| Compound | Space group | System | Method | Remark | Result |
|---|---|---|---|---|---|
| SrReO3 | C2/m, monoclinic | vanadium substitutional on Re, site fraction 1/6 | r2SCAN | - | net spin magnetic moment per cell 2 Bohr magnetons; largest atomic spin magnetic moment 0.525 Bohr magnetons |
| Ag2CdSiSe4 | I-42m | Pt substituting for Ag, 1 in 8 | HSE06 | doubtful | net spin magnetic moment per cell 1 Bohr magnetons; largest atomic spin magnetic moment 0.451 Bohr magnetons |
| Ba3SiO5 | P-43m | Sb substituting for Si, 1 in 4 | r2SCAN | - | net spin magnetic moment per cell 1 Bohr magnetons; largest atomic spin magnetic moment 0.144 Bohr magnetons |
| R-phase bismuth ferrite | - | Au_Fe defect, site fraction 1/8 | r2SCAN | - | net spin magnetic moment per cell 3 Bohr magnetons; largest atomic spin magnetic moment 3.883 Bohr magnetons |
| ε-indium monoselenide | - | Bi_Se defect (site 1 of 2), site fraction 1/16 | PBEsol+D3 | doubtful | net spin magnetic moment per cell 0.279 Bohr magnetons; largest atomic spin magnetic moment 0.035 Bohr magnetons |
| vacancy-ordered double perovskite cesium tellurium chloride | - | neutral V_Cl defect, 36 atoms/cell | PBEsol | - | net spin magnetic moment per cell 0.998 Bohr magnetons; largest atomic spin magnetic moment 0.340 Bohr magnetons |
| Rb4AuICl2 | P2/m | neutral Au vacancy, 32-atom cell | PBEsol | - | net spin magnetic moment per cell 1 Bohr magnetons; largest atomic spin magnetic moment 0.017 Bohr magnetons |
| ferroelectric lithium niobate | R3c, rhombohedral | Te_Nb defect, dopant: Te, 7.14% | PBEsol | - | net spin magnetic moment per cell 1 Bohr magnetons; largest atomic spin magnetic moment 0.142 Bohr magnetons |
| aluminum chloride | R-3, rhombohedral | neutral V_Cl defect, 32 atoms/cell | HLE17 | - | net spin magnetic moment per cell 1.01 Bohr magnetons; largest atomic spin magnetic moment 0.111 Bohr magnetons |
| AsNbO4 | P-1, triclinic | neutral Cu_i defect, 36 atoms/cell | r²SCAN+D3(BJ)-ATM | - | net spin magnetic moment per cell 1 Bohr magnetons; largest atomic spin magnetic moment 0.180 Bohr magnetons |
| Li2TlGaSe4 | I-4, tetragonal | neutral V_Ga defect, 64 atoms/cell | PBEsol | - | net spin magnetic moment per cell 1 Bohr magnetons; largest atomic spin magnetic moment 0.195 Bohr magnetons |
| ordered MoS1.5Se0.5 | P-6m2, hexagonal | neutral Mo_i defect, 36 atoms/cell | LDA | doubtful: the moment doesn't fit the electron count, so bands are partly filled on this k-mesh | net spin magnetic moment per cell 0.574 Bohr magnetons; largest atomic spin magnetic moment 0.502 Bohr magnetons |
| Ba2SrHf2O7 | I4/mmm, tetragonal | neutral Sr_Hf defect, 24 atoms/cell | r2SCAN | - | net spin magnetic moment per cell 2 Bohr magnetons; largest atomic spin magnetic moment 0.381 Bohr magnetons |
| monocalcium aluminate | P2_1/m, monoclinic | Nb_Ca defect, site fraction 1/4 | r²SCAN+D3(BJ)-ATM | - | net spin magnetic moment per cell 1 Bohr magnetons; largest atomic spin magnetic moment 0.607 Bohr magnetons |
| Ba2TiSnO6 | Fm-3m | N substituting for O, 1 in 24 | HSE03 | - | net spin magnetic moment per cell 1 Bohr magnetons; largest atomic spin magnetic moment 0.716 Bohr magnetons |
| ilmenite-type zinc metastannate | - | Cd_Sn defect, dopant: Cd, 12.5% | r²SCAN+D3(BJ)-ATM | - | net spin magnetic moment per cell 2 Bohr magnetons; largest atomic spin magnetic moment 0.246 Bohr magnetons |
| Ta4Co5Sb5 | I-4 | neutral Ta vacancy, 28-atom cell | PBEsol | - | net spin magnetic moment per cell 1 Bohr magnetons; largest atomic spin magnetic moment 0.406 Bohr magnetons |
| Ba3SrNb2O9 | P-3m1 | Rb substituting for Ba (12-fold site), 1 in 9 | BEEF-vdW | - | net spin magnetic moment per cell 0.998 Bohr magnetons; largest atomic spin magnetic moment 0.117 Bohr magnetons |
| LiMnSb | P4/nmm, tetragonal | neutral H_i defect, 24 atoms/cell | HLE16 | - | net spin magnetic moment per cell 1 Bohr magnetons; largest atomic spin magnetic moment 4.428 Bohr magnetons |
| SrAgVO4 | P2_1/m, monoclinic | Ti_V defect, site fraction 1/4 | BEEF-vdW | - | net spin magnetic moment per cell 0.999 Bohr magnetons; largest atomic spin magnetic moment 0.234 Bohr magnetons |
| NiTe2V2O10 | P-1, triclinic | neutral v_O defect (next to 1 Ni and 2 Te), 30 atoms/cell | PBEsol+SOC | - | net spin magnetic moment per cell 3.991 Bohr magnetons; largest atomic spin magnetic moment 1.452 Bohr magnetons; maximum absolute local orbital moment 0.153 Bohr magnetons |
| Lu2Si2O7 | C2/m | V substituting for Si, 1 in 6 | HLE16 | - | net spin magnetic moment per cell 0.999 Bohr magnetons; largest atomic spin magnetic moment 1.165 Bohr magnetons |
| silver indium selenide | R-3m, rhombohedral | Mn_Ag defect, dopant: Mn, 14.3% | BLYP | doubtful: the moment doesn't fit the electron count, so bands are partly filled on this k-mesh | net spin magnetic moment per cell 4.945 Bohr magnetons; largest atomic spin magnetic moment 4.457 Bohr magnetons |
| La2Se2HF | P-6m2, hexagonal | Ti_La defect (next to 3 H), site fraction 1/8 | r2SCAN | - | net spin magnetic moment per cell 1 Bohr magnetons |